{"compound": "rock-salt InTe (111) on rhombohedral PdCoO2 (0001)", "method": "r2SCAN+rVV10", "work of interfacial separation [J m-2]": 2.74, "smallest cross-interface atomic separation [angstrom]": 2.52, "V_CPD [eV]": -0.42}
{"compound": "Cd0.25Mg0.75S0.0625Se0.9375/CdS0.9375Se0.0625 on InP(001)", "method": "HSE06+SOC", "CBO (CdS0.9375Se0.0625 − Cd0.25Mg0.75S0.0625Se0.9375) [eV]": -0.808, "VBO (Cd0.25Mg0.75S0.0625Se0.9375 − CdS0.9375Se0.0625) [eV]": -0.037, "theoretical band gap of Cd0.25Mg0.75S0.0625Se0.9375 [eV]": 2.877, "theoretical band gap of CdS0.9375Se0.0625 [eV]": 2.033}
{"compound": "P21/c La2SiO5(010) on I-42d CuBS2(110)", "method": "r2SCAN+rVV10 with HSE06 band edges", "VBO (La2SiO5 − CuBS2) [eV]": -1.68, "CBO (La2SiO5 − CuBS2) [eV]": 1.82}
{"compound": "monoclinic PbTi3O7 (001)/tetragonal CaMoO4 (112) heterojunction", "method": "r2SCAN+rVV10 with HSE06 band edges", "VBO (PbTi3O7 − CaMoO4) [eV]": 1.90, "CBO (PbTi3O7 − CaMoO4) [eV]": 0.36}
{"compound": "bcc Cr (110) on tetragonal BaTe3 (100)", "method": "r2SCAN+rVV10", "smallest cross-interface atomic separation [angstrom]": 2.53, "interface dipole barrier [eV]": -0.33}
{"compound": "TiAl2 on AlP(001)", "method": "r2SCAN meta-GGA", "interfacial energy per unit area (γ_int) [J m-2]": 0.97}
{"compound": "cubic CoAl (100) on wurtz-stannite Cu2HgSiS4 (010)", "method": "r2SCAN+rVV10", "remark": "this method failed a lab check: work of separation", "work of interfacial separation [J m-2]": 2.84}
{"compound": "orthorhombic PbBr2 (001)/cubic InP (111)B heterojunction", "method": "r2SCAN+rVV10 with HSE06 band edges", "VBO (PbBr2 − InP) [eV]": -2.39}
{"compound": "Pnma SrCaGe(101) on I4/mmm Ca2ZnN2(110)", "method": "r2SCAN+rVV10", "work of interfacial separation [J m-2]": 1.18, "smallest cross-interface atomic separation [angstrom]": 2.08, "interface dipole barrier [eV]": -0.73}
{"compound": "K/AlP (001)", "method": "r2SCAN with HSE06 band edges", "remark": "this method failed a lab check: a barrier's change between two contacts on one III–V crystal; this method failed a lab check: a barrier's change between two nitrides or other such compounds on Si or Ge", "n-type Schottky barrier height [eV]": 0.25, "p-type Schottky barrier height [eV]": 2.01}
{"compound": "crystalline Hf3Mo on amorphous ZrO2 with 7 O/nm² between them", "method": "r2SCAN meta-GGA", "remark": "a learned potential made the glass; this method failed its lab check", "metal gate effective work function [eV]": 3.523}
{"compound": "crystalline HfC/HfO2 interface", "method": "r2SCAN with HSE06 band edges", "remark": "a learned potential made the glass; doubtful", "p-type Schottky barrier height [eV]": 3.445}
{"compound": "chalcopyrite AgGaTe2 (110)/chalcopyrite ZnSnSb2 (110) heterojunction", "method": "HSE06 hybrid DFT", "remark": "not checked against measurements", "VBO (AgGaTe2 − ZnSnSb2) [eV]": -0.56, "CBO (AgGaTe2 − ZnSnSb2) [eV]": 0.14}
{"compound": "NiAl(110) on NiGe(210) (MnP structure)", "method": "r2SCAN+rVV10", "work of separation (WoS) [J m-2]": 2.30, "work of adhesion (capped at twice the metal surface energy) [J m-2]": 2.30, "equilibrium contact angle [°]": 81, "interface distance d_int [angstrom]": 1.75}
{"compound": "tetragonal ZnSnAs2 (100)/cubic CdSe (100) heterojunction, coincidence cell 3", "method": "r2SCAN+rVV10", "remark": "not checked against measurements", "VBO (ZnSnAs2 − CdSe) [eV]": 0.55, "CBO (ZnSnAs2 − CdSe) [eV]": -0.09}
{"compound": "tetragonal Nb5Si3 (100) on tetragonal Ba4As2O (001)", "method": "r2SCAN+rVV10", "remark": "this method failed a lab check: work of separation", "work of interfacial separation [J m-2]": 1.62}
{"compound": "hexagonal NbSi2 (10-10) on tetragonal TiAl3 (101)", "method": "r2SCAN+rVV10", "work of interfacial separation [J m-2]": 3.32, "smallest cross-interface atomic separation [angstrom]": 2.43, "V_CPD [eV]": -0.89}
{"compound": "SrHfO3/CaHfO3 interface on SrHfO3(001)", "method": "a dielectric-dependent hybrid+SOC", "remark": "this method failed a lab check: barrier for electrons", "CBO (CaHfO3 − SrHfO3) [eV]": 0.214}
{"compound": "HfN/InGaAs2 (110)", "method": "r2SCAN with HSE06 band edges", "remark": "this method failed a lab check: a barrier's change between two contacts on one III–V crystal; this method failed a lab check: a barrier's change between two nitrides or other such compounds on Si or Ge", "n-type Schottky barrier height [eV]": -0.04, "p-type Schottky barrier height [eV]": 0.56}
{"compound": "TaSe2/1L-SnO", "method": "r2SCAN+rVV10", "work of separation without relaxation [J m-2]": 0.247, "vertical distance between the monolayer and the surface [angstrom]": 3.535, "contact work function [eV]": 5.613, "vacuum level shift on adding the 2D layer [eV]": -0.415}
{"compound": "PbZrO3/SrSnO3 on PrScO3(001)", "method": "a dielectric-dependent hybrid+SOC", "remark": "this method failed a lab check: barrier for electrons", "CBO (SrSnO3 − PbZrO3) [eV]": -0.507}
{"compound": "cubic InP (110) on tetragonal CdGeAs2 (110)", "method": "r2SCAN+rVV10", "work of separation (WoS) [J m-2]": 1.50, "min. cross-interface atomic distance [angstrom]": 2.36, "interface dipole potential step [eV]": 0.00}
{"compound": "film of antifluorite Rh2P (111) on β-Lu2Si2O7 (110)", "method": "r2SCAN+rVV10 with HSE06 band edges", "remark": "this method failed a lab check: a barrier's change between two metals on one substrate", "n-type Schottky barrier height [eV]": 2.61, "p-type Schottky barrier height [eV]": 4.11}
{"compound": "monoclinic Al2O3 (100) on tetragonal AgAlS2 (101)", "method": "r2SCAN+rVV10", "work of interfacial separation [J m-2]": 0.67, "smallest cross-interface atomic separation [angstrom]": 1.84, "interface dipole barrier [eV]": -1.76}